| Compound | Case | Theory | Remark | Transition-state energy referenced to the reactants at infinite separation [eV] |
|---|---|---|---|---|
| SiOCH model surface of methylated a-SiO<sub>2</sub> (2.8 Si-CH<sub>3</sub>/nm², 1.4 OH/nm²) | reaction O-H* + Ru(acac)3 → O-Ru(acac)2* + Hacac (Ru(acac)3 = tris(acetylacetonato)ruthenium) at a full inhibitor layer of (dimethylamino)trimethylsilane (bound by SiMe3(NMe2) + H* → SiC3H9* + C2H7N; 0.7 per nm²), 1.45 nm² of surface per supercell | r²SCAN+rVV10 | not checked against measurements; an unconfirmed saddle; one patch of a glass that a learned potential made; the slab may have a lower form | 0.69 |